Calculated properties

Within HSE06, Rb$_{3}$TlTa$_{2}$S$_{2}$Br$_{10}$ (#25) (remark: doubtful: it includes the strain energy of another functional's geometry) is found to have an excess enthalpy over a mechanical mixture of I4mm Tl$_{2}$TaSBr$_{5}$ and I4mm Rb$_{2}$TaSBr$_{5}$ of 0.023 meV/atom.

RbTl$_{3}$Ta$_{2}$S$_{2}$Br$_{10}$ (#25) was studied in PET-MAD-S 1.6 (machine-learned potential) (remark: doubtful: the cell and its end members may not have kept one structure), where its excess enthalpy over a mechanical mixture of I4mm Tl$_{2}$TaSBr$_{5}$ and I4mm Rb$_{2}$TaSBr$_{5}$ equals -1.643 meV/atom.